First-principles data

* clean monoclinic ZrO2(-111) slab, C atom (in C3H5O2; bonded to 2 O and C) of reacted EtCOOH (split into C3H5O2 (on Zr) and H (on O)), coverage 0.75 per nm²: HSE06 ΔSCF on r²SCAN+rVV10 geometries (remark: its lab check passed, but had no case like this; other products may be lower; less sure, as electrons probably drifted into a level that the hole pulls down) core-level C 1s binding energy (from the vacuum level of the adsorbate-free surface, calibrated to one measured line) 293.95 eV